formula; symmetry; system; method; remark; N(E) within ~0.4 eV of EF [states/eV per atom]
TaNbMo12; R-3; -; optB88-vdW; -; 0.589
TaWS2Te2; P-6m2; antimony at the tellurium position, substituted fraction x = 1/8; optB88-vdW; -; 0.546
CaMg2Pt; Pnma; lithium at the magnesium position, substituted fraction x = 1/16; PBEsol; -; 0.482
Pd6InSb; I4/mmm; -; MS-PBEl; -; 0.512
HfPt6Ag; P4/mmm; neutral vacancy on the hafnium sublattice, supercell of 32 atoms; HSE06; -; 0.692
InGa3N2As2; Cmm2; neutral Ga vacancy (site 1 of 2), 32-atom cell; HSE06; -; 0.084
Pt4Ag5; I4/mmm; copper at the platinum position, substituted fraction x = 1/12; HSE06; -; 0.356
Ca2CuZn4Ge3; P-4m2; -; HISS; -; 0.209
Cu2HgSnS2Te2; C2; -; HSE06; doubtful: the average over energy may be far from the value at the Fermi level itself, and can even change the other way; 0.026
BaPd5; P6/mmm; -; HSE12; -; 0.552
AgIn12Bi6; R-3; -; HSE06; -; 0.430
HfSe; P63/mmc; -; r2SCAN; -; 0.330
Ag2Al; P4/nmm; -; LDA; doubtful; 0.364
Zr2HfNbSi4Bi4; I4mm; -; MS0; -; 0.375
Ge2Si13C; Cm; neutral Si vacancy (site 10 of 13), 32-atom cell; AM05; doubtful: a label or description may not fit the structure that was computed; 0.173
RuAgSn4; Fmmm; Bi substituting for Sn, 1 in 16; r2SCAN+SOC; -; 0.337